Computed values

When monoclinic Ca₂Mo₂O₁₂Rb₃V (space group C2) is calculated with r2SCAN, the shear modulus G is 24 GPa and the Young's modulus is 61 GPa.
We ran r2SCAN+rVV10 on NaSrCu2Sb2 (space group P-3m1) and found that its shear modulus G is 25 GPa and its Young's modulus is 64 GPa.
We ran r2SCAN+U on tetragonal CoMg₁₉O₂₀ (space group P4/mmm) and found that its shear modulus G is 132 GPa and its Young's modulus is 313 GPa.
When TlBiSe2 (space group R-3m) is calculated with r2SCAN+rVV10, the shear modulus G is 20 GPa and the Young's modulus is 53 GPa.